First-principles data

- cubic F6RaRb in Pm-3, no. 200: HSE06 hybrid DFT formation enthalpy -1.72 eV/atom
- tetragonal CaF4Hg in P4/nmm, no. 129, (2+2) SL: GLLB-SC theoretical energy gap 4.57 eV
- tetragonal ordered Cd0.5Mg0.5Te in P4/mmm, no. 123: MS2 near-Fermi-level density of states (DOS, window half-width ≈ 0.2 eV) 0.270 states/eV per atom, mean magnitude of the group velocity on the Fermi surface 4.277 10⁵ m/s
- beta-InSe in P63/mmc, -0.5% uniaxial strain along [11-20]: rVV10 strain energy E_s 0.120 meV per atom, uniaxial stress (+ tensile, − compressive) -0.225 GPa
- rhombohedral As4GaPSb4 in R3m, no. 160: DFT (PBEsol) (remark: without LO-TO splitting) maximum zone-center phonon frequency (no LO-TO splitting) 341 1/cm
- monoclinic HgMgS2SeZn in Pm, no. 6: HSE06 hybrid DFT average distance between Zn and its 4 nearest neighbours 2.416 Å, average distance between Mg and its 4 nearest neighbours 2.492 Å
- rhombohedral FeLa2LiO6 in R-3, no. 148: AM05 (remark: not the ground state) magnetic moment per atom 0.30 Bohr magnetons per atom
- V2WMo in Fm-3m, on the lattice of Ta2WMo: r2SCAN meta-GGA lowest ω_opt(Γ) (< 0 if imaginary) 135.6 1/cm
- orthorhombic Mg3O8V2 in Cmce, no. 64, uniaxial strain ε = +2.4% along [001]: DFT (PBEsol) lowest ω_opt(Γ) (< 0 if imaginary) 134.3 1/cm, average high-frequency dielectric constant 3.791, orientationally averaged refractive index in the long-wavelength limit 1.947
- Ca4TeSeF4 in Cmmm, +3% biaxial strain in the (001) plane: optPBE-vdW strain energy E_s 9.342 meV per atom, average in-plane normal stress (+ tensile, − compressive) 2.707 GPa
- α-MoTe2, (0001) in-plane biaxial strain of -3%, no out-of-plane cell relaxation: rev-vdW-DF2 strain energy E_s 24.47 meV per atom, average in-plane normal stress (+ tensile, − compressive) -5.396 GPa
- NaAsS2 in C2/c: DFT (PBEsol) length of lattice vector a 7.766 Å, lattice parameter b 8.149 Å, cell parameter along the c axis 6.467 Å, density 3.094 g/cc, average nearest-neighbor distance ⟨d_NN⟩ 2.409 Å, cell angle beta (conventional cell) 121.8 deg; vs lab value: NaAsS2 (monoclinic, P21/c): density = 2.86 g/cm³ (directly measured density)
- BeCdGe2P4 in I-4: TM (remark: doubtful) effective mass of electrons 0.43 mₑ
- tetragonal ordered Cd1.5Zn0.5In in P4/mmm, no. 123: PET-OMat-S (machine-learned potential) (remark: doubtful: it relaxed to a cell whose proportions differ from the given one's by over 8%) bulk elastic modulus 36 GPa
- monoclinic MoP2 in C2/m, no. 12, at a pressure of 9 GPa: DFT-LDA volume per atom 13.6 Å^3/atom
- orthorhombic Au2TaTi3 in Amm2, no. 38: PET-OMAD-S (machine-learned potential) volume per atom 16.6 Å^3/atom